Simulation summary

Formula	Symmetry	Functional	Result
Hf2ZrB4N	R-3m	DFT (r2SCAN)	G 221 GPa; E-modulus 515 GPa
TiZr2Zn3N6	P31m, #157	DFT (r2SCAN)	magnetic moment per atom 0.0 μB/atom